BeCuGaSe$_{3}$ (space group Cm); DFT (r2SCAN); highest polar longitudinal frequency 532 cm-1
AgGaTe2 (space group P-4m2), holes; r²SCAN with spin–orbit coupling (remark: The undoped crystal's own electrons and holes change the coefficient by 10 μV/K or more up to 10¹⁹ per cm³ at 300 K, up to 10¹⁹ at 600 K and up to 10²⁰ at 900 K, and the second set's often at heavier doping and lower temperature too. Those values, of which some even have their sign reversed, hang on the gap, and on giving electrons and holes the same relaxation time. r2SCAN usually makes a gap too narrow. HSE06 gives these bands a gap of 0.31 eV); Seebeck coefficient at 900 K (doping 1e+18 per cm³) -84 μV/K; Seebeck coefficient at 900 K (doping 1e+19 per cm³) -47 μV/K; Seebeck coefficient at 900 K (doping 1e+20 per cm³) 174 μV/K; Seebeck coefficient at 900 K (doping 1e+21 per cm³) 118 μV/K
Ca$_{2}$O$_{5}$SnZn (space group Cmc2$_{1}$), at a temperature of 300 K; DFT (r2SCAN); lattice thermal conductivity within one 100 nm grain (a) 6.2 W/(m K); lattice thermal conductivity within one 100 nm grain (b) 2.0 W/(m K); lattice thermal conductivity within one 100 nm grain (c) 1.7 W/(m K)
Al$_{5}$C$_{3}$N (space group P6$_{3}$/mmc), at a temperature of 600 K; DFT (r2SCAN); frequency below which heat is carried (50%) 187 cm-1; frequency below which heat is carried (90%) 440 cm-1
Mg$_{6}$S$_{5}$Se (space group C2/m), at a temperature of 300 K; DFT (r2SCAN); median free path (heat carriers) 41 nm; median speed (heat carriers) 3.9 km/s; median lifetime (heat carriers) 9.5 ps
O$_{6}$Ru$_{2}$Sr (space group P6$_{3}$/mcm), at a temperature of 300 K; DFT (r2SCAN); lattice thermal conductivity (a) 8.9 W/(m K); lattice thermal conductivity (b) 8.9 W/(m K); lattice thermal conductivity (c) 4.7 W/(m K)
Be$_{2}$O$_{7}$Rb$_{2}$Si$_{2}$ (space group Pnn2), p-type transport; HSE06 with spin–orbit coupling; highest power factor over relaxation time (300 K) 7.4 ×10¹⁰ W/(m K² s); highest power factor over relaxation time (600 K) 13 ×10¹⁰ W/(m K² s); highest power factor over relaxation time (900 K) 15 ×10¹⁰ W/(m K² s)
Hf2ZrPt4Sb4 (space group I-42m), holes; r²SCAN with spin–orbit coupling (remark: The undoped crystal's own electrons and holes change the coefficient by 10 μV/K or more up to 10¹⁸ per cm³ at 900 K, and the second set's often at heavier doping and lower temperature too. Those values hang on the gap, and on giving electrons and holes the same relaxation time. HSE06 gives these bands a gap of 1.33 eV); Seebeck coefficient at 900 K (doping 1e+18 per cm³) 663 μV/K; Seebeck coefficient at 900 K (doping 1e+19 per cm³) 509 μV/K; Seebeck coefficient at 900 K (doping 1e+20 per cm³) 315 μV/K; Seebeck coefficient at 900 K (doping 1e+21 per cm³) 138 μV/K
Al$_{5}$La$_{3}$O$_{12}$ (space group Ia-3d); DFT (r2SCAN); highest mode slope 4.7 cm-1/GPa; highest mode Gruneisen parameter 1.01; least Gruneisen parameter of modes from 50 cm-1 0.4; bulk modulus 172 GPa
CrF$_{4}$Sn (space group C2/c), at a temperature of 300 K; r²SCAN+U; frequency below which heat is carried in 100 nm grains (50%) 57 cm-1; frequency below which heat is carried in 100 nm grains (90%) 327 cm-1
CdO$_{6}$Sb$_{2}$ (space group P-31m), electrons as charge carriers; HSE06 with spin–orbit coupling; Seebeck coefficient at 300 K (doping 1e+18 per cm³) -328 μV/K; Seebeck coefficient at 300 K (doping 1e+19 per cm³) -147 μV/K; Seebeck coefficient at 300 K (doping 1e+20 per cm³) -39 μV/K
F$_{3}$Ni (space group R-3), at a temperature of 600 K; r²SCAN+U; lattice thermal conductivity within one 100 nm grain (a) 4.0 W/(m K); lattice thermal conductivity within one 100 nm grain (b) 4.0 W/(m K); lattice thermal conductivity within one 100 nm grain (c) 5.4 W/(m K)
AsS$_{3}$Sc (space group Pnma), p-type transport; r²SCAN with spin–orbit coupling (remark: The undoped crystal's own electrons and holes change the coefficient by 10 μV/K or more up to 10¹⁸ per cm³ at 900 K, and the second set's often at heavier doping and lower temperature too. Those values hang on the gap, and on giving electrons and holes the same relaxation time. r2SCAN usually makes a gap too narrow. HSE06 gives these bands a gap of 1.58 eV); Seebeck coefficient at 600 K (doping 1e+18 per cm³) 660 μV/K; Seebeck coefficient at 600 K (doping 1e+19 per cm³) 462 μV/K; Seebeck coefficient at 600 K (doping 1e+20 per cm³) 267 μV/K; Seebeck coefficient at 600 K (doping 1e+21 per cm³) 90 μV/K
BaSn$_{2}$Sr$_{3}$ (space group Pmc2$_{1}$); DFT (r2SCAN); largest longitudinal e 0.16 C/m²; largest longitudinal d 5.2 pC/N; largest shear d 8.3 pC/N; size of hydrostatic d 1.5 pC/N; largest longitudinal g 22.1 mV m/N; largest thickness coupling k2 0.2 %
cotunnite-type CaH$_{2}$, Ca 2p3/2 core level; hybrid DFT (HSE06); binding energy from the valence band top 343.66 eV
FeO$_{6}$SrTe (space group C2), at a temperature of 600 K; r²SCAN+U; lattice thermal conductivity 3.2 W/(m K); isotopically pure lattice thermal conductivity 3.2 W/(m K); lattice thermal conductivity in 100 nm grains 2.7 W/(m K); lattice thermal diffusivity 1.1 mm²/s; isochoric heat capacity 2.78 MJ/(m³ K); heat capacity weighted anharmonic linewidth percent of frequency 3.4
Ba$_{3}$Bi$_{2}$S$_{4}$Te$_{2}$ (space group R-3m); HSE06 with spin–orbit coupling; undoped Seebeck coefficient (a, 300 K) -257 μV/K; undoped Seebeck coefficient (a, 600 K) -183 μV/K; undoped Seebeck coefficient (a, 900 K) -149 μV/K
CdZnGe2As4 (space group I-4); DFT (r2SCAN) (remark: without LO-TO splitting); highest zone-center phonon frequency 267 cm⁻¹
CuSnTm (space group P6$_{3}$/mmc); r²SCAN with spin–orbit coupling (remark: The undoped crystal's own electrons and holes change the coefficient by 10 μV/K or more up to 10²¹ per cm³ at 300 K, up to 10²¹ at 600 K and up to 10²¹ at 900 K, and the second set's often at heavier doping and lower temperature too. Those values, of which some even have their sign reversed, hang on the overlap, and on giving electrons and holes the same relaxation time. r2SCAN can close a real gap. In the DFT code and without spin-orbit coupling, HSE06 gives these bands no gap); undoped conductivity over relaxation time (300 K) 240 ×10¹⁸ per Ω m s; undoped conductivity over relaxation time (600 K) 240 ×10¹⁸ per Ω m s; undoped conductivity over relaxation time (900 K) 240 ×10¹⁸ per Ω m s
NaLaFeWO6 (space group P21); r²SCAN+U and HSE06; static dielectric constant 20.7
CdMgTe$_{2}$ (space group P3m1), p-type transport; r²SCAN with spin–orbit coupling; highest power factor over relaxation time (300 K) 5.8 ×10¹⁰ W/(m K² s); highest power factor over relaxation time (600 K) 16 ×10¹⁰ W/(m K² s); highest power factor over relaxation time (900 K) 27 ×10¹⁰ W/(m K² s)
Se$_{4}$SnSr$_{3}$ (space group Pmm2); r²SCAN and r²SCAN+rVV10; static dielectric constant 26.4
Ca$_{2}$O$_{8}$W$_{3}$ (space group Cm); r²SCAN+U (remark: signs depend on the cell's orientation); piezoelectric stress coefficient (e31) -0.04 C/m²; piezoelectric stress coefficient (e32) -0.03 C/m²; piezoelectric stress coefficient (e33) 0.46 C/m²; piezoelectric stress coefficient (e35) 0.37 C/m²
GeSi (space group C2/m), at a temperature of 600 K; DFT (r2SCAN); lattice thermal conductivity 21 W/(m K); isotopically pure lattice thermal conductivity 22 W/(m K); lattice thermal conductivity in 100 nm grains 7.4 W/(m K); lattice thermal diffusivity 11 mm²/s; isochoric heat capacity 1.82 MJ/(m³ K); heat capacity weighted anharmonic linewidth percent of frequency 0.97